Computed values

We ran DD-r2SCAN + one-dimensional multiphonon theory with HSE06 coupling on the Na–vacancy complex (NaZn–VO) in B4 zinc(II) oxide (M$_{tot}$ = 1 μ_B at q = 0, M$_{tot}$ = 0 μ_B at q = -1) (remark: one charge is never the lowest (negative U); near or past the s-wave limit, so it only shows fast capture; such values missed their lab check badly, and real capture can be far faster) and found that its direct nonradiative multiphonon electron capture cross section at T = 300 K, initial charge state 0 is 2e-13 cm².

When the reaction OH(surface) + 1/2 Br2(g) → Br(surface) + 1/2 O2(g) + 1/2 H2(g) on hydroxylated m-ZrO$_2$(001) (7.5 bridging OH nm⁻²) after exchange of 7.5 OH nm⁻² for Br (simulation cell with a 1.07 nm² cross-section parallel to the surface) is calculated with rev-vdW-DF2//r2SCAN+rVV10 (remark: not checked against measurements), the average reaction energy from zero to this coverage is 2.11 eV.

When (001)-oriented polar orthorhombic Hf$_{0.5}$Zr$_{0.5}$O$_2$ (space group Pca2_1) between short-circuited oxygen-terminated RuO$_2$(100) electrodes (10 cation planes thick, ordered alloy, rutile RuO2 strained to fit the film, abrupt single-domain model, polarization counted from cubic fluorite, planes counted from the interface that the polarization points away from) is calculated with r2SCAN+rVV10 (remark: not checked against measurements), the layer-averaged cation Bader charge (cation layer 1) is 2.66 e, the layer-averaged cation Bader charge (cation layer 2) is 2.67 e, the layer-averaged cation Bader charge (cation layer 3) is 2.67 e, the layer-averaged cation Bader charge (cation layer 4) is 2.67 e, the layer-averaged cation Bader charge (cation layer 5) is 2.67 e and the layer-averaged cation Bader charge (cation layer 6) is 2.67 e.

When an In atom (bonded to 6 O; 3.82 Å from the defect) at an O vacancy holding one H (charge -1; as H on metal; the missing O was bonded to 4 In; nearest metals In at 1.6 Å, In at 2.0 Å, In at 2.3 Å, In at 2.7 Å and In at 3.8 Å) in amorphous multicomponent oxide with In, Ga and Zn cations in a mole ratio of 4:1:1 is calculated with r²SCAN (remark: such values missed their lab check, which had only other elements; a learned potential made the glass; it may ionize in a larger cell; metals trap two of the electrons, and in HSE06 such forms are almost never as stable as charge +1; the sign means little, as η is near 1), the ¹¹⁵In quadrupolar coupling constant C_Q is 192 MHz and the quadrupolar asymmetry parameter η$_Q$ is 0.91.

We ran RPBE on a regular Si-O bond near the interface of orthorhombic Hf0.5Zr0.5O2(100) on amorphous SiO2 (0.1 Å into the amorphous SiO2 from interface 2, total charge 0, reaction: among the atoms of Si-O + H2, a step that breaks Si-O and H-H and forms Zr-O, Si-H and O-H) (remark: one path at one site in one model; not checked against measurements) and found that its reaction energy (negative = exothermic) is 2.02 eV.

When Hf$_{0.25}$Zr$_{0.75}$O$_2$ (Pca2₁) doped with Si at 3.12% of the cation sublattice (zero external stress, single Zr$_{24}$Hf$_7$SiO$_{64}$ SQS cell, lowest-lying free (unconstrained) switching path found, 32-f.u. cell) is calculated with HSE06 on r2SCAN+rVV10 geometries, the calculated band gap E$_g$ (at the transition state) is 5.71 eV.

We ran r2SCAN+rVV10 on a neutral Bi atom on As's site in adsorbate-free InAs(110) (cell cross-section 1.57 nm² parallel to the surface) and found that its Bader charge of the Bi atom in the top atomic layer is -0.28 e, its q$_{Bader}$(Bi), second atomic layer is -0.48 e, its Bi Bader charge, third atomic layer is -0.51 e, its net atomic charge of Bi from Bader analysis, fourth atomic layer is -0.49 e and its QTAIM charge of the Bi atom in the sixth atomic layer is -0.50 e.

When the Ru(acac)2(CO)$_2$* → Ru(acac)(CO)$_2$* + acac* step on Ru(0001) with 5.0 CH$_3$ per 100 Å² preadsorbed (1.59 nm² cell, acac: acetylacetonate) is calculated with harmonic transition-state theory on optB88-vdW//rev-vdW-DF2 (remark: the same calculation in rev-vdW-DF2 missed its lab check on clean surfaces' barriers; any barrier to entering the layer is left out; may be too fast, as any rise to the separated fragments isn't counted), the log10 of the reactive sticking probability at 300 °C, assuming no blocking by the layer is -3.9.